Calculated properties

formula & symmetry & method & result \\
\hline
LaBi2Cu2O4Se2 & I4/mmm, #139 & r²SCAN+rVV10 & states at the Fermi level per eV per atom of its element (La 5d) 0.008; states at the Fermi level per eV per atom of its element (La 4f) 0.002; states at the Fermi level per eV per atom of its element (Bi 6s) 0.020; states at the Fermi level per eV per atom of its element (Bi 6p) 0.037; states at the Fermi level per eV per atom of its element (Cu 3d) 0.43; states at the Fermi level per eV per atom of its element (O 2p) 0.016 \\
Sr-In-Ga compound SrIn2Ga2 & I4/mmm, #139 & DFT-r2SCAN & states at the Fermi level per eV per atom of its element (Sr 4d) 0.13; states at the Fermi level per eV per atom of its element (In 5s) 0.064; states at the Fermi level per eV per atom of its element (In 5p) 0.12; states at the Fermi level per eV per atom of its element (Ga 4s) 0.032; states at the Fermi level per eV per atom of its element (Ga 4p) 0.19 \\